Calculated properties

HSE12 run on MoRu2Ni (P4/mmm) finished: calculated VBM–CBM gap = 0.00 eV
r²SCAN+rVV10 run on Sr2Pt3CuSn4 intermetallic (P-4m2) finished: calculated VBM–CBM gap = 0.00 eV
optPBE-vdW run on Fe2Pt3Ni2 intermetallic (Cm) finished: calculated VBM–CBM gap = 0.00 eV
HSEsol run on K2MnI6 (Fm-3m) finished: calculated VBM–CBM gap = 0.00 eV
DFT (PBEsol) run on VSe (vanadium monoselenide) (P63/mmc), -1% biaxial strain parallel to (0001) (remark: not the ground state) finished: calculated VBM–CBM gap = 0.00 eV
vdW-DF3-opt2 run on PbHg3SSe3 (P3m1), -4.5% biaxial strain in the (0001) plane, other dimensions held finished: calculated VBM–CBM gap = 0.00 eV
HSE06+D3(BJ) run on SiSe2 (silicon diselenide) (P-3m1) finished: calculated VBM–CBM gap = 1.11 eV; vs expt.: SiSe2 (phase not stated): band gap = 2.4 eV
WC run on Ta2CrMn3 (R-3m), spins 120° order finished: calculated VBM–CBM gap = 0.00 eV